Calculated properties

Within PET-MAD-S 1.6 (machine-learned potential), β-MoGe$_{2}$ in I4/mmm (+0.5% isotropic strain within the (001) plane) is found to have a strain energy per atom of 0.894 meV per atom and a mean in-plane stress σ$_{∥}$ (positive = tensile) of 1.898 GPa.
ordered InTe0.25Se0.25S0.5 in P3m1, No. 156 ((0001)-plane biaxial strain: +1.5%) was studied in HSE, where its computed minimum vertical band gap equals 0.760 eV.